Simulation summary

Cr1 Ge2 Ni9 (space group P4/mmm) | r²SCAN + SOC | magnetic anisotropy constant K: 0.071 MJ/m³ | magnetocrystalline anisotropy energy: 0.058 meV per magnetic atom
Cr1 Ge2 V5 (space group P-4m2) | r²SCAN + SOC | magnetic anisotropy constant K: -0.039 MJ/m³ | magnetocrystalline anisotropy energy: -0.013 meV per magnetic atom
Cu1 In1 Ni14 (space group Amm2) | r²SCAN + SOC | magnetic anisotropy constant K: 0.32 MJ/m³ | magnetocrystalline anisotropy energy: 0.025 meV per magnetic atom | μ₀H_a: 1.4 T | hardness parameter κ: 1.08 | BH_max limit: 68 kJ/m³
Co6 Si4 Zr1 (space group P-6m2) | r²SCAN + SOC | magnetic anisotropy constant K: 0.11 MJ/m³ | magnetocrystalline anisotropy energy: 0.030 meV per magnetic atom
Ge4 Mn1 Ni3 Sr2 (space group P-4m2) | r²SCAN + SOC | magnetic anisotropy constant K: 0.057 MJ/m³ | magnetocrystalline anisotropy energy: 0.063 meV per magnetic atom
Cr1 Fe3 (space group Cmmm) | r²SCAN + SOC | magnetic anisotropy constant K: 0.045 MJ/m³ | magnetocrystalline anisotropy energy: 0.0032 meV per magnetic atom | μ₀H_a: 0.065 T | hardness parameter κ: 0.14 | BH_max limit: 87 kJ/m³
V2Fe2Au (space group P4/mbm) | r²SCAN + SOC | magnetic anisotropy constant K: -2.03 MJ/m³ | magnetocrystalline anisotropy energy: -0.22 meV per magnetic atom
Cu1 Mn3 Ni12 (space group P4/mmm) | r²SCAN + SOC | magnetic anisotropy constant K: -0.22 MJ/m³ | magnetocrystalline anisotropy energy: -0.016 meV per magnetic atom
Ge1 Mn2 Ni5 (space group Pbam) | r²SCAN + SOC | magnetic anisotropy constant K: 0.21 MJ/m³ | magnetocrystalline anisotropy energy: 0.017 meV per magnetic atom | μ₀H_a: 0.41 T | hardness parameter κ: 0.40 | BH_max limit: 287 kJ/m³
Y2CoIn8 (space group P4/mmm) | r²SCAN + SOC | magnetic anisotropy constant K: 0.18 MJ/m³ | magnetocrystalline anisotropy energy: 0.28 meV per magnetic atom
Fe12Ge3As2 (space group R32) | r²SCAN + SOC | magnetic anisotropy constant K: -1.05 MJ/m³ | magnetocrystalline anisotropy energy: -0.12 meV per magnetic atom
Al1 Fe1 Ir1 Mn1 (space group F-43m) | r²SCAN + SOC | magnetic anisotropy constant K: -3.46 MJ/m³ | magnetocrystalline anisotropy energy: -0.57 meV per magnetic atom
Fe1 Hf4 Rh3 (space group P4/mmm) | r²SCAN + SOC | magnetic anisotropy constant K: 0.058 MJ/m³ | magnetocrystalline anisotropy energy: 0.049 meV per magnetic atom
Co2 Sn2 Ti1 (space group Pmmn) | r²SCAN + SOC | magnetic anisotropy constant K: 0.0006 MJ/m³ | magnetocrystalline anisotropy energy: 0.0003 meV per magnetic atom
Co2PdPt4Cu (space group P4mm) | r²SCAN + SOC | magnetic anisotropy constant K: 3.77 MJ/m³ | magnetocrystalline anisotropy energy: 1.3 meV per magnetic atom | μ₀H_a: 16 T | hardness parameter κ: 3.72 | BH_max limit: 68 kJ/m³
Co3 W1 (space group I4/mmm) | r²SCAN + SOC | magnetic anisotropy constant K: -1.15 MJ/m³ | magnetocrystalline anisotropy energy: -0.16 meV per magnetic atom
Ga1 Mn2 Ni3 (space group P-3m1) | r²SCAN + SOC | magnetic anisotropy constant K: -0.12 MJ/m³ | magnetocrystalline anisotropy energy: -0.010 meV per magnetic atom
NbV4Ru5 (space group P4/mmm) | r²SCAN + SOC | magnetic anisotropy constant K: 0.056 MJ/m³ | magnetocrystalline anisotropy energy: 0.024 meV per magnetic atom
hexagonal vanadium disilicide | r²SCAN + SOC | magnetic anisotropy constant K: 0.025 MJ/m³ | magnetocrystalline anisotropy energy: 0.0059 meV per magnetic atom
Ba1 Cl8 Ge2 Mn1 (space group P-1) | r²SCAN + SOC | magnetic anisotropy constant K: 0.0066 MJ/m³ | magnetocrystalline anisotropy energy: 0.013 meV per magnetic atom
Cu1 Ni1 Pd1 Se4 (space group Imma) | r²SCAN + SOC | magnetic anisotropy constant K: 0.096 MJ/m³ | magnetocrystalline anisotropy energy: 0.081 meV per magnetic atom
Fe1 Pd3 (space group Imm2) | r²SCAN + SOC | magnetic anisotropy constant K: 0.33 MJ/m³ | μ₀H_a: 0.97 T
C2 Cr1 Na1 O6 (space group R-3) | r²SCAN + SOC | magnetic anisotropy constant K: -0.0089 MJ/m³ | magnetocrystalline anisotropy energy: -0.0056 meV per magnetic atom
V15Mn (space group Cmmm) | r²SCAN + SOC | magnetic anisotropy constant K: 0.017 MJ/m³ | magnetocrystalline anisotropy energy: 0.0044 meV per magnetic atom